{"compound": "Ir2CuAl intermetallic", "space_group": "P4/mmm, no. 123", "method": "vdW-DF-C09", "B_0 [GPa]": 260}